First-principles data

compound  symmetry  system  theory  remark  result
YbNi₄P₂  P4₂/mnm  (001) facet, film thickness 5.3 Å  DFT (r2SCAN)  -  surface energy γ 1.9 J/m2
TaIr  Pmma  Mg on the Ir site (Mg_Ir) (site 1 of 2), substituted fraction x = 1/12  r2SCAN+D3(BJ)-ATM  -  average DOS within approximately ±0.4 eV of the Fermi level 0.739 states/eV per atom
GeSeTe  C2  neutral Se vacancy, 36-atom cell  PBE0  -  calculated largest eigenvalue gap in the neighborhood of the Fermi level 1.793 eV; calculated energy gap between occupied and unoccupied states 1.793 eV
Ti₂Co₃Al₃  P4mm  Zn on the Al site (Zn_Al) (12-fold site), substituted fraction x = 1/12  DFT-PBEsol  -  substitution energy 0.4 eV
AgInS2  R3m  neutral S vacancy (6-fold site), 28-atom cell, from the pure elements  DFT-PBEsol  -  E_f 1.5 eV
Ba3LaAu4  P4/mmm  Pt substituting for Au (8-fold site), 1 in 16  r2SCAN+SOC  -  average DOS within approximately ±0.4 eV of the Fermi level 0.695 states/eV per atom
Sn₃Sb₄  C2/m  Ga on the Sn site (Ga_Sn) (site 1 of 3), substituted fraction x = 1/18  hybrid DFT (HSE06)  -  average DOS within approximately ±0.4 eV of the Fermi level 0.266 states/eV per atom
Nb₃Mo  Fm3̄m  neutral missing Nb atom (v_Nb) (next to 8 Nb), 32-atom simulation cell  optB86b-vdW  -  average DOS within approximately ±0.4 eV of the Fermi level 1.094 states/eV per atom
Zr₂TiPdTe₈  -  neutral missing Te atom (v_Te) (site 6 of 8) in a sheet, pure-element reservoirs, 36-atom supercell  hybrid DFT (HSE06)  doubtful: it includes the strain energy of another functional's geometry  E_f 2.3 eV
Mo3VSe5Te3  Pm  -  r2SCAN+D3(BJ)  -  volume per atom 22 Å^3/atom
Sr₃LiAu₂Sn₃  R32  -  DFT-PBEsol  -  volume per atom 26 Å^3/atom
GeSi₄  I4₁/amd  (001) facet, H-passivated thin film, t = 6.8 Å  LAK  -  conduction band minimum below the vacuum level 3.3 eV
Mg₅AgIn₄  P4/mmm  (110) facet, film thickness 4.6 Å  DFT (LDA)  doubtful: it includes the strain energy of another functional's geometry  surface energy γ 0.8 J/m2
magnesium bismuthide  R3̄c  (0001) facet, film thickness 11.5 Å  DFT (r2SCAN)  -  conduction band minimum below the vacuum level 4.5 eV
Ga₃AlAs₃Sb  R3m  -  DFT-PBEsol  -  B_0 64 GPa
LiRaFeF6  P312  (11-20) surface, 10.6 Å film  DFT-PBEsol  -  surface energy γ 0.4 J/m2
Rb₂NiH₄  I4/mmm  (100) facet, film thickness 11.7 Å  DFT (r2SCAN)  -  surface energy γ 0.2 J/m2
LuTlS₂  R3̄m  -  DFT-PBEsol  -  volume per atom 24 Å^3/atom
Hf₃Co₄Ge₂Si₂  C2/m  Y on the Hf site (Y_Hf) (6-fold site), substituted fraction x = 1/9  LDA (VWN)  -  average DOS within approximately ±0.4 eV of the Fermi level 0.663 states/eV per atom
BaV₂F₁₂  P1  -  rVV10  -  B_0 19 GPa
Ti₇Ni₆  R3̄m  (101̄1) facet, film thickness 12.3 Å  hybrid DFT (HSE06)  -  average DOS within approximately ±0.2 eV of the Fermi level 0.787 states/eV per atom
Hf₄VN₄  I4/m  (100) facet, film thickness 6.9 Å  hybrid DFT (HSE06)  doubtful: it includes the strain energy of another functional's geometry  surface energy γ 2.0 J/m2
SrCa₃Rh₂Ag₂N₂  Fmmm  -  MACE-MPA-0 (machine-learned potential)  -  volume per atom 20 Å^3/atom
Sr₂IrAuIn₄  Amm2  (010) facet, film thickness 11.2 Å  r2SCAN+SOC  -  work function Φ 3.6 eV